| compound | case | theory | remark | estimated outward kinetic energy of the ejected Cl atom after a recoil of 5.656 eV [eV] |
|---|---|---|---|---|
| OH-terminated a-InGaZnO<sub>4</sub>, reconstructed, then dosed with HCl at 3.4 nm⁻² | recoil ejection of Cl from the surface, chlorine at the very top of the slab, attached through 1 Cl–Zn bond, recoiling perpendicularly outward, 0 K, 1.16 nm² cell | r2SCAN molecular dynamics | not checked against measurements; the fragment may still share charge with the slab where its flight was stopped; a learned potential made the glass | 0.14 |